Calculated properties

Cs$_2$H$_4$AsP (Imm2) by r²SCAN+D3(BJ) -> m$_h$* (harmonic average over directions) 0.632 m0, highest zone-center phonon frequency of the computed cell 2300 1/cm, mixing enthalpy with respect to Amm2 CsH$_2$As and Amm2 CsH$_2$P 0.962 meV/atom